[r2SCAN] Na₄Pu₃WN₈ in C2/m, No. 12: total magnetic moment per atom = 0.6 μB per atom
[r2SCAN+U+rVV10] KPuVCl₆ in P-31c, No. 163: total magnetic moment per atom = 0.9 μB per atom
[r2SCAN] Ba₃Si₂ in Cmmm, No. 65: total magnetic moment per atom = 0.0 μB per atom
[r2SCAN] Na₃Zn₂RuO₆ in C2/m, No. 12: total magnetic moment per atom = 0.0 μB per atom